With sX-LDA, we obtain for Li2ZrGeN2O2 in Pmm2, No. 25 (remark: doubtful: it includes the strain energy of another functional's geometry) a mixing enthalpy with respect to Pmmn LiGeNO and Pmmn LiZrNO of 134.9 meV atom⁻¹.